DFT results

compound	symmetry	case	method	remark	result
HfSiO4	I41/amd	Co on Hf's site, net spin 5 μB at charge 0 and 4 μB at charge -1	DD-r2SCAN	the carrier moves to other atoms on the way, and a lower barrier may exist; such barriers missed their lab check, and real ones can be far lower	ΔE_b for hole capture, q = -1 (classical, from potential energy curves along the configuration coordinate) 0.15 eV; Marcus activation energy for hole capture by the defect in charge state -1 0.02 eV
wurtzite gallium mononitride	P63mc	Fe_Ga-Zn_Ga associate, net spin 4 μB at charge 0 and 5 μB at charge -1, in a metastable form at charge 0	HISS	such barriers missed their lab check, and real ones can be far lower	E_b,n (classical, CC diagram, q = 0 before capture) 2.17 eV; Marcus activation energy for hole capture by the defect in charge state -1 0.02 eV
anatase titanium(IV) oxide	I41/amd	Fe_Ti center, net spin 3 μB at charge +1 and 4 μB at charge 0	DD-r2SCAN	the same atoms are lower as another defect; the host also self-traps holes; from an extrapolated curve; such barriers missed their lab check, and real ones can be far lower	ΔE_b for hole capture, q = 0 (classical, from potential energy curves along the configuration coordinate) 0.01 eV
alpha-quartz silicon(IV) oxide	-	Ge_Si-Na_i associate, net spin 1 μB at charge 0 and 0 μB at charge -1, in a metastable form at charge 0	HISS	it has rearranged away from the named sites; one charge is never the lowest (negative U); such barriers missed their lab check, and real ones can be far lower	E_b,n (classical, CC diagram, q = 0 before capture) 1.16 eV; non-radiative electron-capture barrier by Marcus theory, starting from charge state 0 1.28 eV; Marcus activation energy for hole capture by the defect in charge state -1 1.82 eV
4H-carborundum	-	Mg_Si-Ti_Si associate, on the quasi-cubic site of Si and the quasi-cubic site of Si, net spin 1 μB at charge -1 and 0 μB at charge -2	HISS	from an extrapolated curve; such barriers missed their lab check, and real ones can be far lower	ΔE_b for hole capture, q = -2 (classical, from potential energy curves along the configuration coordinate) 0.58 eV
zincite (zinc monoxide)	-	Ag_Zn-v_Zn associate, net spin 2 μB at charge +1 and 1 μB at charge 0	HSE06 hybrid DFT	the spin is unsure; the carrier changes its orbital on the way; such barriers missed their lab check, and real ones can be far lower	ΔE_b for hole capture, q = 0 (classical, from potential energy curves along the configuration coordinate) 0.08 eV
hexagonal lanthanum sesquioxide	-	Fe_La center, net spin 6 μB at charge +3 and 7 μB at charge +2, in a metastable form at charge +3	r2SCAN meta-GGA	the same atoms are lower as another defect; may be a broken-symmetry spin state; the spin is unsure; a lower electronic state was found; the host also self-traps holes; from an extrapolated curve; such barriers missed their lab check, and real ones can be far lower	ΔE_b for hole capture, q = +2 (classical, from potential energy curves along the configuration coordinate) 0.12 eV; Marcus activation energy for hole capture by the defect in charge state +2 0.13 eV
HfZrO4	Pc	Fe on Hf's site, net spin 6 μB at charge 0 and 5 μB at charge -1	HSE06 hybrid DFT	the same atoms are lower as another defect; the spin is unsure; the host also self-traps holes; from an extrapolated curve; such barriers missed their lab check, and real ones can be far lower	ΔE_b for hole capture, q = -1 (classical, from potential energy curves along the configuration coordinate) 0.02 eV; Marcus activation energy for hole capture by the defect in charge state -1 0.02 eV
monoclinic gallium sesquioxide	-	Pd_Ga center, on the Ga site with 6 O neighbours at a mean 2.00 Å, net spin 0 μB at charge +1 and 1 μB at charge 0	HISS	from an extrapolated curve; such barriers missed their lab check, and real ones can be far lower	E_b,n (classical, CC diagram, q = +1 before capture) 0.36 eV
h-boron nitride	-	Mg_B center, net spin 1 μB at charge 0 and 0 μB at charge -1	HISS	it has rearranged away from the named sites; from an extrapolated curve; such barriers missed their lab check, and real ones can be far lower	ΔE_b for hole capture, q = -1 (classical, from potential energy curves along the configuration coordinate) 0.88 eV
monoclinic HfO2	P21/c	S on O's site next to interstitial H, on the O site with 3 Hf neighbours at a mean 2.08 Å, net spin 1 μB at charge +2 and 0 μB at charge +1	HSE06 hybrid DFT	it has rearranged away from the named sites; one charge is never the lowest (negative U); from an extrapolated curve; such barriers missed their lab check, and real ones can be far lower	E_b,n (classical, CC diagram, q = +2 before capture) 1.21 eV
zincblende gallium monoarsenide	-	Be_Ga-v_Ga associate, net spin 0 μB at charge 0 and 1 μB at charge -1, in a metastable form at charge -1	HISS	the same atoms are lower as another defect; the spin is unsure; may be a broken-symmetry spin state; from an extrapolated curve; such barriers missed their lab check, and real ones can be far lower	ΔE_b for hole capture, q = -1 (classical, from potential energy curves along the configuration coordinate) 0.08 eV
diamond cubic elemental silicon	Fd-3m	As_Si-N_i associate, net spin 1 μB at charge +1 and 0 μB at charge 0	DD-r2SCAN	one charge is never the lowest (negative U); such barriers missed their lab check, and real ones can be far lower	ΔE_b for hole capture, q = 0 (classical, from potential energy curves along the configuration coordinate) 0.05 eV
tetragonal rutile tin(IV) oxide	-	Os_Sn center, net spin 3 μB at charge +1 and 2 μB at charge 0	DD-r2SCAN	such barriers missed their lab check, and real ones can be far lower	E_b,n (classical, CC diagram, q = +1 before capture) 0.11 eV; non-radiative electron-capture barrier by Marcus theory, starting from charge state +1 0.11 eV; ΔE_b for hole capture, q = 0 (classical, from potential energy curves along the configuration coordinate) 1.37 eV; Marcus activation energy for hole capture by the defect in charge state 0 1.31 eV
monoclinic zirconium(IV) oxide	-	N_O center, on the O site with 3 Zr neighbours at a mean 2.09 Å, net spin 1 μB at charge +4 and 0 μB at charge +3, in a metastable form at charge +4	r2SCAN meta-GGA	it has rearranged away from the named sites; one charge is never the lowest (negative U); the spin is unsure; the host also self-traps holes; from an extrapolated curve; such barriers missed their lab check, and real ones can be far lower	ΔE_b for hole capture, q = +3 (classical, from potential energy curves along the configuration coordinate) 0.05 eV; Marcus activation energy for hole capture by the defect in charge state +3 0.05 eV
sphalerite (zinc monosulfide)	-	P_S center, net spin 0 μB at charge +3 and 1 μB at charge +2	HSE06 hybrid DFT	it has rearranged away from the named sites; one charge is never the lowest (negative U); one vibration describes it poorly; from an extrapolated curve; such barriers missed their lab check, and real ones can be far lower	E_b,n (classical, CC diagram, q = +3 before capture) 0.53 eV; non-radiative electron-capture barrier by Marcus theory, starting from charge state +3 0.35 eV; Marcus activation energy for hole capture by the defect in charge state +2 0.38 eV
bixbyite yttrium sesquioxide	-	Ca_Y center, on the Y site with 6 O neighbours at a mean 2.28 Å, net spin 2 μB at charge +1 and 1 μB at charge 0	HISS	the same atoms are lower as another defect; the host also self-traps holes; from an extrapolated curve; such barriers missed their lab check, and real ones can be far lower	ΔE_b for hole capture, q = 0 (classical, from potential energy curves along the configuration coordinate) 0.04 eV; Marcus activation energy for hole capture by the defect in charge state 0 0.04 eV
zircon-type ZrSiO4	-	v_O center, net spin 0 μB at charge +2 and 1 μB at charge +1	r2SCAN meta-GGA	one charge is never the lowest (negative U); one vibration describes it poorly; such barriers missed their lab check, and real ones can be far lower	ΔE_b for hole capture, q = +1 (classical, from potential energy curves along the configuration coordinate) 0.02 eV; Marcus activation energy for hole capture by the defect in charge state +1 0.04 eV
alpha-germanium	-	S_Ge-Sn_Ge associate, net spin 1 μB at charge +1 and 0 μB at charge 0	DD-r2SCAN	it has rearranged away from the named sites; one vibration describes it poorly; such barriers missed their lab check, and real ones can be far lower	ΔE_b for hole capture, q = 0 (classical, from potential energy curves along the configuration coordinate) 0.03 eV
diamond (carbon)	-	B_C-H_i associate, net spin 1 μB at charge -1 and 0 μB at charge -2	HISS	the pair isn't bound at some charges; such barriers missed their lab check, and real ones can be far lower	E_b,n (classical, CC diagram, q = -1 before capture) 0.08 eV; non-radiative electron-capture barrier by Marcus theory, starting from charge state -1 0.09 eV
cubic Sc2O3	Ia-3	N on O's site, net spin 0 μB at charge +1 and 1 μB at charge 0	r2SCAN meta-GGA	a lower electronic state was found; the carrier changes its orbital on the way; one vibration describes it poorly; from an extrapolated curve; such barriers missed their lab check, and real ones can be far lower	E_b,n (classical, CC diagram, q = +1 before capture) 0.01 eV
molybdenite (moly disulfide)	P63/mmc	Ti_Mo center, net spin 0 μB at charge 0 and 1 μB at charge -1	HISS	from an extrapolated curve; such barriers missed their lab check, and real ones can be far lower	ΔE_b for hole capture, q = -1 (classical, from potential energy curves along the configuration coordinate) 0.04 eV
corundum (aluminum(III) oxide)	-	In_Al center, net spin 1 μB at charge +1 and 0 μB at charge 0	r2SCAN meta-GGA	one charge would lose its carrier to a band; depends on the cell's size; from an extrapolated curve; such barriers missed their lab check, and real ones can be far lower	ΔE_b for hole capture, q = 0 (classical, from potential energy curves along the configuration coordinate) 0.17 eV; Marcus activation energy for hole capture by the defect in charge state 0 0.17 eV
ZB indium monophosphide	-	Ag_In center, net spin 1 μB at charge -1 and 0 μB at charge -2	r2SCAN meta-GGA	from an extrapolated curve; such barriers missed their lab check, and real ones can be far lower	ΔE_b for hole capture, q = -2 (classical, from potential energy curves along the configuration coordinate) 0.67 eV
zincblende gallium monophosphide	-	Ir_Ga center, net spin 0 μB at charge +2 and 1 μB at charge +1	r2SCAN meta-GGA	such barriers missed their lab check, and real ones can be far lower	ΔE_b for hole capture, q = +1 (classical, from potential energy curves along the configuration coordinate) 0.01 eV; Marcus activation energy for hole capture by the defect in charge state +1 0.01 eV
bixbyite diindium trioxide	Ia-3	Ti_In-v_In associate, on the In site with 6 O neighbours at a mean 2.18 Å and the In site with 6 O neighbours at a mean 2.19 Å, net spin 2 μB at charge +2 and 1 μB at charge +1	HISS	the same atoms are lower as another defect; the host also self-traps holes; such barriers missed their lab check, and real ones can be far lower	ΔE_b for hole capture, q = +1 (classical, from potential energy curves along the configuration coordinate) 0.00 eV; Marcus activation energy for hole capture by the defect in charge state +1 0.00 eV
beta-Si3N4	P63/m	Tc on Si's site, net spin 1 μB at charge -2 and 0 μB at charge -3, in a metastable form at charge -3	r2SCAN meta-GGA	one charge is never the lowest (negative U); a lower electronic state was found; one charge would lose its carrier to a band; such barriers missed their lab check, and real ones can be far lower	E_b,n (classical, CC diagram, q = -2 before capture) 0.23 eV; non-radiative electron-capture barrier by Marcus theory, starting from charge state -2 0.22 eV
cubic zinc monoselenide	-	Au_Zn center, net spin 1 μB at charge 0 and 0 μB at charge -1	r2SCAN meta-GGA	from an extrapolated curve; such barriers missed their lab check, and real ones can be far lower	ΔE_b for hole capture, q = -1 (classical, from potential energy curves along the configuration coordinate) 0.26 eV
CaF2	Fm-3m	Na on Ca's site, net spin 1 μB at charge 0 and 0 μB at charge -1	HISS	from an extrapolated curve; such barriers missed their lab check, and real ones can be far lower	ΔE_b for hole capture, q = -1 (classical, from potential energy curves along the configuration coordinate) 0.05 eV; Marcus activation energy for hole capture by the defect in charge state -1 0.13 eV
antiferrodistortive strontium titanium trioxide	-	Pt_Ti center, net spin 0 μB at charge 0 and 1 μB at charge -1	DD-r2SCAN	depends on the cell's size; may include a distortion of the host itself; such barriers missed their lab check, and real ones can be far lower	ΔE_b for hole capture, q = -1 (classical, from potential energy curves along the configuration coordinate) 0.80 eV
rutile GeO2	P42/mnm	Tc on Ge's site, net spin 2 μB at charge +1 and 3 μB at charge 0	r2SCAN meta-GGA	such barriers missed their lab check, and real ones can be far lower	E_b,n (classical, CC diagram, q = +1 before capture) 0.30 eV; non-radiative electron-capture barrier by Marcus theory, starting from charge state +1 0.34 eV; ΔE_b for hole capture, q = 0 (classical, from potential energy curves along the configuration coordinate) 0.00 eV; Marcus activation energy for hole capture by the defect in charge state 0 0.00 eV